| Formula | Symmetry | System | Functional | Calculated bandgap energy [eV] | experiment |
|---|---|---|---|---|---|
| AgZn2InS4 | I-42m | - | HISS | 2.76 | Ag0.5In0.5ZnS2 (alloy): optical gap = 1.95 eV (solid solution of ZnS and AgInS2) |
| MgHgPb2P4 | I-4 | - | HSE06 | 0.25 | - |
| ZrPb intermetallic | Cmcm | - | r2SCAN+SOC | 0.00 | - |
| dimolybdenum nitride | P6₃/mmc | - | HSEsol | 0.00 | Mo2N (phase not stated): band gap = 0 eV (a metal, no gap) |
| MgRhPtAu intermetallic | Pmmm | - | LDA | 0.00 | - |
| In2Ga4NP4As | P1 | -0.5% biaxial strain in the (100) plane | HSE06 | 1.09 | - |
| yttrium indium aluminum nitride (Y₂In₂AlN₅) | R-3m | under +4.5% shear between [0001] and [11-20] | HSE06 | 2.39 | - |
| tin germanide (SnGe₂) | P-3m1 | - | HSE06 | 0.00 | - |
| Y3NiLi2Al3 | P-62m | on the lattice of Y3NiZn2Al3 | r2SCAN+rVV10 | 0.00 | - |
| In₄NP₂As | P3m1 | - | HSE06 | 0.00 | - |
| titanium tin telluride (TiSnTe) | P4/nmm | lattice parameters set to ZrSnTe values | OFR2 | 0.00 | - |
| Ba₂SrCa intermetallic | F-43m | - | HSE06 | 0.00 | - |